HSE predicts that monoclinic NaLiZnP$_{2}$O$_{7}$ in P2$_{1}$/c, No. 14 has a calculated smallest direct gap of 6.42 eV.

HSE gives rhombohedral Pb$_{2}$SeI$_{2}$ in R-3m, No. 166 a calculated smallest direct gap of 1.86 eV.

HSE predicts that cubic Sn$_{6}$GeO$_{8}$ in F-43m, No. 216 has a calculated smallest direct gap of 2.62 eV.

HSE predicts that cubic distrontium germanide in Fm-3m, No. 225 has a calculated smallest direct gap of 0.76 eV and a calculated band gap with SOC of 0.75 eV.

HSE predicts that hexagonal Al$_{4}$GeC$_{4}$ in P6$_{3}$mc, No. 186 has a calculated smallest direct gap of 2.43 eV, a calculated band gap with SOC of 1.62 eV, a crystallographic density D$_{x}$ of 3.65 g/cm^3 and an energy relative to the most stable decomposition products of 120 meV atom⁻¹.

r2SCAN+U gives ilmenite-type MgMnO$_{3}$ a calculated smallest direct gap of 2.69 eV.

HSE gives tetragonal AgCuZnSnTe$_{4}$ in I-4, No. 82 a calculated smallest direct gap of 0.92 eV and a calculated band gap with SOC of 0.66 eV.

HSE predicts that Bi6TeO12 in R-3 has a calculated smallest direct gap of 3.80 eV and a calculated band gap with SOC of 3.33 eV.

HSE gives orthorhombic tin telluride in Cmcm, No. 63 a calculated smallest direct gap of 0.82 eV and a calculated band gap with SOC of 0.07 eV. When SnTe (Fm-3m) is measured, the band gap is 0.3 eV (0 K) and the band gap is 0.18 eV.

HSE predicts that rhombohedral KPO$_{2}$NH in R-3, No. 148 has a calculated smallest direct gap of 7.18 eV.

HSE predicts that beta-silicon nitride has a calculated smallest direct gap of 6.00 eV. In experiments on Si3N4 (γ, spinel, Fd-3m), the band gap is 5.05 eV (direct).

HSE predicts that Ag2H3C6O4SCl in P21/c has a calculated smallest direct gap of 3.11 eV and a calculated band gap with SOC of 3.10 eV.

HSE predicts that trigonal FeZrCl$_{6}$ (iron zirconium chloride) in P-31c, No. 163 has a calculated smallest direct gap of 3.24 eV and a calculated band gap with SOC of 3.24 eV.

HSE gives monoclinic YSb$_{3}$Se$_{6}$ in P2$_{1}$/m, No. 11 a calculated smallest direct gap of 1.07 eV and a calculated band gap with SOC of 0.95 eV.

HSE predicts that Au2In2TeS3 in C2 has a calculated smallest direct gap of 1.92 eV and a calculated band gap with SOC of 1.68 eV.

HSE gives beta-silver carbonate a calculated smallest direct gap of 2.32 eV, a calculated band gap with SOC of 2.31 eV, a crystallographic density D$_{x}$ of 5.55 g/cm^3 and an energy relative to the most stable decomposition products of 15 meV atom⁻¹. In experiments on Ag2CO3 (P21/m), the density is 6.077 g/cm³ (given as specific gravity). In experiments on Ag2CO3 (monoclinic, P21/m), the band gap is 2.5 eV.